Calculations on Sr$_2$Al$_3$InS$_8$ in Pm with PBE+D3(BJ) (remark: doubtful: it includes the strain energy of another functional's geometry) yield an excess enthalpy over a mechanical mixture of Cccm SrIn$_2$S$_4$ and Cccm SrAl$_2$S$_4$ of 10.19 meV/atom.